compound	space group	method	remark	mixing enthalpy with respect to I-4 HfZrSi2O8 and I-4 TiZrSi2O8 [meV per atom]
HfTiZr2Si4O16	C2	PBE+U	doubtful: it includes the strain energy of another functional's geometry	1.261